Simulation summary

| Formula | Symmetry | System | Functional | Remark | Result |
|---|---|---|---|---|---|
| Y3S2 | R-3m | - | r²SCAN | - | ρ 4.525 g/cm3; nearest-neighbor distance averaged over all atoms 2.764 angstrom; lattice parameter a 3.843 angstrom; lattice constant c 28.48 angstrom; mean radius of the first coordination shell around the yttrium site 2.768 angstrom |
| hexagonal BaSrMg₄Ag₆ | P6/mmm | - | PET-OMat-S (machine-learned potential) | - | Debye temperature derived from elastic moduli 226.8 K |
| tetragonal MgHgSe₂ | P4̄m2 | (001) in-plane biaxial strain of +1.2% | HSE06 | - | calculated VBM–CBM gap 1.49 eV |
| orthorhombic WAlO₄ | Cmmm | - | vdW-DF2 | without LO-TO splitting | ω_max(Γ) 820 cm-1 |
| hexagonal LaCuSb | P6̄m2 | fixed LaPtSb cell | r²SCAN | without LO-TO splitting | ω_max(Γ) 173 cm-1 |
| orthorhombic CaSn₂ | Cmcm | - | r²SCAN | - | minimum optical phonon frequency ω_min at the Γ point (imaginary modes negative) 30.85 cm-1 |
| monoclinic Ba₂SrCa₃Mg₆ | C2/m | - | PBEsol | - | V/N 33.8 Å³ per atom |
| Pd4AuSn | C2/m | +1.5% uniaxial strain along [001], other dimensions held | SOGGA | - | calculated VBM–CBM gap 0.00 eV |
| Ti8CN | Fm-3m | - | PBEsol | - | E_form -0.57 eV atom⁻¹ |
| rhombohedral MgPb₃SnS₅ | R3m | - | r²SCAN | - | E_form -0.79 eV atom⁻¹ |
| tetragonal AgIn₂PSe₂ | I4̄m2 | (001) in-plane biaxial strain of -1% | PBEsol | - | minimum optical phonon frequency ω_min at the Γ point (imaginary modes negative) 30.17 cm-1 |
| RbCa2Cl5 | Immm | at 3 GPa | r2SCAN+D3(BJ) | - | V/N 24.4 Å³ per atom |